DFT results

- RbSrAs (No. 129): HSE calculated bandgap energy 1.5 eV
- LaCeSi2 (Pmc21): r²SCAN highest magnetic moment on any atom 1.11 Bohr magnetons, Js 0.23 T, magnitude of the spin polarization at the Fermi level 9 %, magnetic energy difference ΔE = E_other − EFM (lowest-energy other order) 8 meV per magnetic atom
- cubic ZnZrF6: r²SCAN E_form -3.5 eV per atom
- NaCl-type ZrAs: r2SCAN+rVV10 E_form -1.3 eV per atom
- WH2 (Fm-3m): r²SCAN ρ_calc 14.56 g/cm³, energy above the convex hull of competing phases 346 meV atom⁻¹, cohesive energy of the solid 3.87 eV per atom, density of states at the Fermi level 0.30 per eV per atom
- Li2MgSiS4 (Pmn21): perturbation theory (r2SCAN) ε∞ used in AMSET 3.9
- LiBaAs (No. 187): r²SCAN ρ_calc 4.46 g/cm³, energy above the convex hull of competing phases 44 meV atom⁻¹, cohesive energy of the solid 3.30 eV per atom
- Cs2AgLuCl6 (No. 225): HSE calculated Eg^dir 5.79 eV